Task: estimate the HSE06 result for the (001) Ba2TaO4 surface (I4/mmm) (13.3 Å film).
Answer: density of states within about 0.2 eV of the Fermi level 0.256 states/eV per atom

Q: What does PBEsol give for the (100) FeRh2Pt surface (I-4m2) (5.7 Å film)?
A: The surface energy is 2.62 J/m².